First-principles data

DFT (r2SCAN) gives a Ga atom (bonded to 4 O at 1.86 to 1.88 Å) in low-density a-InGaZnO₄ (ρ = 5.53 g/cm³) (defect-free, quenched sample 2) (remark: such values missed their lab check; a learned potential made the glass) a ⁷¹Ga quadrupole coupling constant (C_Q) of -15.9 MHz and an electric-field-gradient (EFG) asymmetry η of 0.30.